Simulation summary

DD-PBE0 on HSE06 geometries run on monoclinic HfO2 (P21/c), F on O's site next to Ti on Hf's site, charge 0, spin 1/2, on the O site with 3 Hf at a mean 2.08 Å, about C1 symmetry, nucleus: Ti with 6 O at 2.00 to 2.32 Å and 1 F at 2.21 Å, part of the defect and with the most spin (remark: not checked against measurements; the sign means little, as η is near 1) finished: e²qQ/h of ⁴⁷Ti = -48.7 MHz
r²SCAN+rVV10 run on hydroxylated (101) face of α-cristobalite (SiO2) bearing 4.9 Q³ silanols per nm², etch step (*NH)SiF(CH3)2 + HF(g) + H2O(g) → *NH2 + H2O(g) + SiF2(CH3)2(g) (HF breaking the last Si-N back bond, with H2O as the proton's relay), cell area 1.63 nm² finished: pre-reaction highest occupied energy level of the slab with respect to vacuum = -7.14 eV, E_LUMO (slab, before reaction, vs. vacuum) = -1.13 eV, slab HOMO energy vs. vacuum after reaction, with any gas-phase product removed = -7.46 eV, vacuum-referenced energy of the slab's lowest unoccupied state after reaction and desorption of any volatile product = -1.41 eV